Simulation summary

optB88-vdW//r2SCAN+rVV10 predicts that the reaction HfCp(NMe2)3 → C11H22HfN3* + H* (by C-H scission; HfCp(NMe2)3 = (cyclopentadienyl)tris(dimethylamido)hafnium) at a full inhibitor layer of butyl(dimethylamino)dimethylsilane (bound by SiMe2(nBu)(NMe2) → SiC8H20N* + ½ H2; 1.3 per nm²) on clean Cu(111) (supercell area of 1.48 nm²) (remark: not checked against measurements) has an apparent barrier (transition state vs. separated reactants) of 0.20 eV, an activation barrier relative to the adsorbed state of 1.35 eV and a ΔETS = ETS(with inhibitor) − ETS(without inhibitor), best site on each surface of 0.73 eV.

rev-vdW-DF2//r2SCAN+rVV10 gives the reaction Zr(NMe2)4 → C8H23N4Zr* + H* (by C-H scission; Zr(NMe2)4 = tetrakis(dimethylamido)zirconium) at a full inhibitor layer of acetic acid (bound by AcOH → C2H3O2* + ½ H2; 7.4 per nm²), less one molecule per cell, on clean W(110) (supercell area of 1.48 nm²) (remark: not checked against measurements; an unconfirmed saddle) an apparent barrier (transition state vs. separated reactants) of 1.70 eV, an activation barrier relative to the adsorbed state of 2.16 eV and a ΔETS = ETS(with inhibitor) − ETS(without inhibitor), best site on each surface of 4.91 eV.

r2SCAN+rVV10 predicts that the reaction Al-O + H2O → Al-OH + H-O of one molecule with one Al-O bond in amorphous phase of HfAl2O5 (scission of one typical 1.77 Å bond, first shell of attacked Al: 4 O, of departing O: 2 Al + 1 Hf, O-centered angles involving this bond 113° and 142°) (remark: barely checked against measurements; a learned potential made the glass; other bonds change too; probably about 0.2 eV too low, to judge by coupled cluster on molecules; the search is unsure in glasses with a metal; the attacked bond doesn't fully break; a higher saddle may lie on the way) has an ETS (vs. free gas + empty glass) of 1.18 eV.

rev-vdW-DF2//r2SCAN+rVV10 gives the reaction HfCp(NMe2)3 → C11H22HfN3* + H* (by C-H scission; HfCp(NMe2)3 = (cyclopentadienyl)tris(dimethylamido)hafnium) at a full inhibitor layer of CF3COOH (bound by CF3COOH → C2O2F3* + ½ H2; 6.3 per nm²), less one molecule per cell, on clean Ru(0001) (supercell area of 1.57 nm²) (remark: not checked against measurements) an apparent barrier (transition state vs. separated reactants) of 1.13 eV and a ΔETS = ETS(with inhibitor) − ETS(without inhibitor), best site on each surface of 3.46 eV.

optB88-vdW//r2SCAN+rVV10 predicts that the reaction [C4H9O3P]H* + MoO2Cl2 → [C4H9O3P]MoOCl2(OH)* at a full inhibitor layer of butylphosphonic acid (bound by BuPO3H2 → PC4H10O3* + ½ H2; 5.6 per nm²) on bare TiN(100) slab (supercell area of 1.78 nm²) (remark: not checked against measurements; a higher saddle may lie on the way) has an apparent barrier (transition state vs. separated reactants) of 2.09 eV and an activation barrier relative to the adsorbed state of 2.66 eV.

optB88-vdW//r2SCAN+rVV10 predicts that the reaction Mo(CO)6 → Mo(CO)5* + CO at a full inhibitor layer of acetylacetone (enol) (bound by Hacac + OH* → C5H7O2* + H2O; 3.6 per nm²) on amorphous Al2O3 with 7.2 OH per nm² (1.11 nm² cell) (remark: not checked against measurements; a surface atom is drawn up, over an unknown barrier; an unconfirmed saddle; one patch of a glass that a learned potential made; the slab has a lower form) has an apparent barrier (transition state vs. separated reactants) of 1.18 eV and an activation barrier relative to the adsorbed state of 1.85 eV.

r2SCAN on r2SCAN+rVV10 geometries predicts that the reaction Hf-O + H2O → Hf-OH + H-O of one molecule with one Hf-O bond in amorphous HfSiO4 (at one 2.07 Å bond picked as typical, with the attacked Hf bonded to 6 O, and the leaving O to 3 Hf at angles of 98° and 138° to the bond) (remark: barely checked against measurements; a learned potential made the glass; other bonds change too; probably about 0.2 eV too low, to judge by coupled cluster on molecules; the search is unsure in glasses with a metal; the attacked bond doesn't fully break) has an ETS (vs. free gas + empty glass) of 0.39 eV.

r2SCAN on r2SCAN+rVV10 geometries gives the reaction Si-N + H2O → Si-OH + H-N of one molecule with one Si-N bond in amorphous Hf2Si2O5N2 (at one 1.69 Å bond picked as typical, with the attacked Si bonded to 2 O and 2 N, and the leaving N to 3 Si at angles of 120° and 151° to the bond) (remark: barely checked against measurements; a learned potential made the glass; other bonds change too; probably about 0.2 eV too low, to judge by coupled cluster on molecules; the search is unsure in glasses with a metal; the attacked bond doesn't fully break) an ETS (vs. free gas + empty glass) of 1.77 eV.

HSE06-D3(BJ)//r2SCAN+rVV10 predicts that the reaction O-H* + Ru(C6H6)(chd) → O-Ru(C6H6)(chd·H)* (Ru(C6H6)(chd) = (benzene)(1,3-cyclohexadiene)ruthenium) at a full inhibitor layer of (dimethylamino)trimethylsilane (bound by SiMe3(NMe2) + H* → SiC3H9* + C2H7N; 0.7 per nm²) on methylated amorphous SiO2 with 2.8 Si-CH3/nm² and 1.4 OH/nm² (model of SiOCH) (supercell area of 1.45 nm²) (remark: not checked against measurements; one patch of a glass that a learned potential made; the slab may have a lower form) has an apparent barrier (transition state vs. separated reactants) of 1.11 eV, an activation barrier relative to the adsorbed state of 1.85 eV, a ΔETS = ETS(with inhibitor) − ETS(without inhibitor), best site on each surface of 0.91 eV and a reaction energy from the separated reactants to the adsorbed products of -0.05 eV.

r2SCAN+rVV10 gives the reaction Si-CH3 + NH3 → Si-NH2 + CH4 of one molecule with one Si-CH3 bond in porous methylated silica glass (SiCOH) containing two CH3 groups per three Si (modeled by Si27C18O45H54) (average of 3 typical bonds) (remark: barely checked against measurements; the glass is a bond-switching model; probably about 0.2 eV too low, to judge by coupled cluster on molecules) an ETS (vs. free gas + empty glass) of 2.15 eV and an ETS − E(lowest state of the molecule beside the bond) of 2.48 eV.

rev-vdW-DF2 on r2SCAN+rVV10 geometries predicts that the reaction Si-O + H2O → Si-OH + H-O of one molecule with one Si-O bond in amorphous phase of Si2N2O (average of 3 typical bonds) (remark: barely checked against measurements; a learned potential made the glass; probably about 0.2 eV too low, to judge by coupled cluster on molecules; at some sites the attacked bond doesn't fully break) has an ETS (vs. free gas + empty glass) of 2.22 eV.

ωB97M-V//r2SCAN+rVV10 predicts that the reaction O-H* + Ru(EtCp)2 → O-Ru(EtCp)* + EtCpH (Ru(EtCp)2 = bis(ethylcyclopentadienyl)ruthenium) at a full inhibitor layer of (dimethylamino)trimethylsilane (bound by SiMe3(NMe2) + H* → SiC3H9* + C2H7N; 3.9 per nm²), less one molecule per cell, on amorphous Ta2O5 with 4.7 OH/nm² (supercell area of 1.27 nm²) (remark: not checked against measurements; one patch of a glass that a learned potential made; the slab has a lower form) has an apparent barrier (transition state vs. separated reactants) of 1.90 eV, a ΔETS = ETS(with inhibitor) − ETS(without inhibitor), best site on each surface of 1.65 eV, a reaction energy from the separated reactants to the adsorbed products of 1.23 eV and a reaction energy from the separated reactants to the separated products of 2.06 eV.

r2SCAN+rVV10 gives the reaction Y-O + H2O → Y-OH + H-O of one molecule with one Y-O bond in amorphous phase of Y2Si2O7 (one typical site: 2.37 Å bond, attacked Y with 7 O neighbors, leaving O with 1 Si and 2 Y neighbors, angles to the bond 87° and 129°) (remark: barely checked against measurements; a learned potential made the glass; other bonds change too; probably about 0.2 eV too low, to judge by coupled cluster on molecules; the search is unsure in glasses with a metal; the attacked bond doesn't fully break) an ETS (vs. free gas + empty glass) of 0.84 eV.

rev-vdW-DF2//r2SCAN+rVV10 predicts that the reaction Ru(tmm)(CO)3 → Ru(tmm)(CO)2* + CO* (Ru(tmm)(CO)3 = tricarbonyl(trimethylenemethane)ruthenium) at a full inhibitor layer of aniline (bound by aniline → C6H6N* + ½ H2; 2.0 per nm²) on clean Co(0001) (supercell area of 1.47 nm²) (remark: not checked against measurements; the inhibitors move aside, over an unknown barrier; the top may be a constrained point on the way into the layer) has an apparent barrier (transition state vs. separated reactants) of 0.19 eV and a ΔETS = ETS(with inhibitor) − ETS(without inhibitor), best site on each surface of 2.59 eV.

r2SCAN+rVV10 predicts that the reaction O-H* + Hf(NMe2)4 → O-Hf(NMe2)3* + HNMe2 (Hf(NMe2)4 = tetrakis(dimethylamido)hafnium) at a full inhibitor layer of hexanethiol (bound by HexSH + OH* → C6H13S* + H2O; 4.2 per nm²), less one molecule per cell, on amorphous HfO2 with 6.7 OH/nm² (supercell area of 1.19 nm²) (remark: not checked against measurements; an unconfirmed saddle; one patch of a glass that a learned potential made) has an apparent barrier (transition state vs. separated reactants) of 0.53 eV, an activation barrier relative to the adsorbed state of 1.32 eV and a ΔETS = ETS(with inhibitor) − ETS(without inhibitor), best site on each surface of 2.59 eV.

r2SCAN+rVV10 gives the reaction O-[C4H13NSi]* + HfCl4 → O-HfCl3* + [C4H13NSi]Cl at a full inhibitor layer of bis(dimethylamino)dimethylsilane (bound by SiMe2(NMe2)2 + 2 H* → SiC4H13N* + C2H7N; 2.0 per nm²), less one molecule per cell, on amorphous WO3 slab with a surface OH density of 4.1 per nm², modeling the native oxide on tungsten (supercell area of 1.46 nm²) (remark: not checked against measurements; one patch of a glass that a learned potential made; the product isn't quite the equation's) an apparent barrier (transition state vs. separated reactants) of 1.15 eV, an activation barrier relative to the adsorbed state of 3.21 eV and a reaction energy from the separated reactants to the adsorbed products of -0.59 eV.

r2SCAN+rVV10 gives the reaction N-[C2H6ClSi]* + Hf(NMe2)4 → N-Hf(NMe2)3* + [C2H6ClSi]NMe2 (Hf(NMe2)4 = tetrakis(dimethylamido)hafnium) at a full inhibitor layer of dichlorodimethylsilane (bound by SiMe2Cl2 + H* → SiC2H6Cl* + HCl; 2.6 per nm²), less one molecule per cell, on a-Si3N4 with an areal density of 4.3 per nm² for NH2 and 4.3 per nm² for NH (supercell area of 1.16 nm²) (remark: not checked against measurements; a higher saddle may lie on the way; an unconfirmed saddle; its edge-sharing tetrahedra may be unusually reactive; one patch of a glass that a learned potential made; the slab has a lower form) an apparent barrier (transition state vs. separated reactants) of 2.04 eV and an activation barrier relative to the adsorbed state of 2.94 eV.

r2SCAN on r2SCAN+rVV10 geometries predicts that the reaction Si-N + HF → Si-F + H-N of one molecule with one Si-N bond in amorphous SiOCN containing 11 atomic percent hydrogen (modeled as Si40O40N18C10H14) (cleavage of one 1.73 Å bond selected for a low-lying TS, attacked Si coordinated to 3 O and 1 N, departing N to 1 H and 2 Si at 116° and 116° relative to the cleaved bond) (remark: barely checked against measurements; the glass is a bond-switching model; probably about 0.2 eV too low, to judge by coupled cluster on molecules; the highest of 2 saddles) has an ETS (vs. free gas + empty glass) of 0.01 eV and an ETS − E(lowest state of the molecule beside the bond) of 0.71 eV.

rev-vdW-DF2 on r2SCAN+rVV10 geometries predicts that the reaction Si-Si + H2O → Si-OH + H-Si of one molecule with one Si-Si bond in hydrogenated amorphous silicon carbide (SiC:H) with 42% H (modelled as Si40C44H60) (at one 2.4 Å bond picked as typical, with the attacked Si bonded to 1 H, 1 C and 2 Si, and the leaving Si to 3 C and 1 Si at angles of 89°, 111° and 119° to the bond) (remark: barely checked against measurements; the glass is a bond-switching model; probably about 0.2 eV too low, to judge by coupled cluster on molecules) has an ETS (vs. free gas + empty glass) of 2.78 eV and an ETS − E(lowest state of the molecule beside the bond) of 3.21 eV.

rev-vdW-DF2 on r2SCAN+rVV10 geometries predicts that the reaction Mg-O + H2O → Mg-OH + H-O of one molecule with one Mg-O bond in amorphous phase of MgSiO3 (at one 1.97 Å bond picked for a low transition state and for a low product, with the attacked Mg bonded to 4 O, and the leaving O to 1 Si and 2 Mg at angles of 91° and 141° to the bond) (remark: barely checked against measurements; a learned potential made the glass; other bonds change too; probably about 0.2 eV too low, to judge by coupled cluster on molecules; the search is unsure in glasses with a metal; the attacked bond doesn't fully break; a higher saddle may lie on the way) has an ETS (vs. free gas + empty glass) of -0.45 eV and an ETS − E(lowest state of the molecule beside the bond) of 0.92 eV.

optB88-vdW//r2SCAN+rVV10 predicts that the reaction Hf(NMe2)4 → Hf(NMe2)3* + NMe2* (Hf(NMe2)4 = tetrakis(dimethylamido)hafnium) on amorphous InGaZnO4 with 6.9 OH/nm² (supercell area of 1.16 nm²) (remark: r2SCAN+rVV10 missed its lab check on barriers; crowded by its periodic images; one patch of a glass that a learned potential made; the saddle may be that of another motion; the slab has a lower form) has an apparent barrier (transition state vs. separated reactants) of -1.93 eV.

PBE0-D3(BJ) on r2SCAN+rVV10 geometries gives the reaction Al-O + H2O → Al-OH + H-O of one molecule with one Al-O bond in amorphous phase of Al2SiO5 (bond selected as typical, Al–O distance 1.81 Å, first shell of 4 O for the attacked Al and 3 Al for the leaving O, Al–O–Al angles involving the bond 110°, 115°) (remark: barely checked against measurements; a learned potential made the glass; other bonds change too; probably about 0.2 eV too low, to judge by coupled cluster on molecules; the search is unsure in glasses with a metal; the attacked bond doesn't fully break) an ETS (vs. free gas + empty glass) of 1.71 eV.

r2SCAN+rVV10 predicts that the reaction [C6H17N2Si]* + Mo(C6H6)2 → [C6H17N2Si]Mo(C6H6)* + C6H6 at a full inhibitor layer of bis(dimethylamino)dimethylsilane (bound by SiMe2(NMe2)2 → SiC6H17N2* + ½ H2; 2.0 per nm²) on clean Mo(110) (supercell area of 1.54 nm²) (remark: not checked against measurements; a spectator ligand has slipped on or left its metal; a structure isn't fully relaxed; from a constrained structure, not a true saddle) has an apparent barrier (transition state vs. separated reactants) of 1.94 eV.

r2SCAN on r2SCAN+rVV10 geometries predicts that the reaction Si-C + H2O → Si-OH + H-C of one molecule with one Si-C bond in amorphous SiBCN with 8% H (modelled as Si28B24N54C8H10) (at one 1.82 Å bond picked for a low transition state, with the attacked Si bonded to 3 N and 1 C, and the leaving C to 1 B and 2 Si at angles of 106° and 133° to the bond) (remark: barely checked against measurements; the glass is a bond-switching model; other bonds change too; this glass's gap and easiest reactions may be those of defects; probably about 0.2 eV too low, to judge by coupled cluster on molecules; the attacked bond doesn't fully break; counted from a lower form of the glass) has an ETS (vs. free gas + empty glass) of 0.24 eV.